According to r²SCAN, orthorhombic B₂GaMn₂ (Cmmm, #65) has a shear modulus of 106 GPa, a Young's modulus of 253 GPa, a Poisson ratio of 0.19, a density of 6.72 g/cm³, a hydrostatic bulk modulus of 127 GPa and a universal anisotropy index of 0.87.